Ba2PdPtGe6 (Amm2) | HSE06 hybrid DFT | volume 21.6 Å³ per atom
LaRuGe (P4/nmm, No. 129) | r2SCAN meta-GGA | volume 22.2 Å³ per atom
PdAu3 (Pmm2) | SCAN | volume 16.5 Å³ per atom
Au₄CuSn (Cmmm, No. 65) | r2SCAN meta-GGA | volume 17.4 Å³ per atom